{"compound": "InScO3", "space_group": "R3c", "method": "LDA", "bulk modulus B_0 [GPa]": 189}
{"compound": "Nb₃ZrO₈", "space_group": "No. 65", "method": "r2SCAN", "a [Å]": 7.082, "b-axis length [Å]": 9.993, "c lattice constant [Å]": 3.540, "density ρ [g/cm3]": 6.602, "average distance from each atom to its closest neighbor [Å]": 2.154, "smallest first-neighbour distance of zirconium [Å]": 2.184}
{"compound": "LiZrPt₂", "space_group": "No. 225", "method": "PET-OMAD-S (machine-learned potential)", "remark": "without LO-TO splitting", "highest phonon wavenumber at q = 0 (without LO–TO splitting) [cm⁻¹]": 376}
{"compound": "W₂MoN₃", "space_group": "No. 146", "system": "-1.6% biaxial strain in the (0001) plane", "method": "PBEsol", "a [Å]": 4.942, "c lattice constant [Å]": 19.25, "density ρ [g/cm3]": 12.37, "average distance from each atom to its closest neighbor [Å]": 1.988, "smallest first-neighbour distance of tungsten [Å]": 1.980, "longest W bond length in the first coordination shell [Å]": 2.061}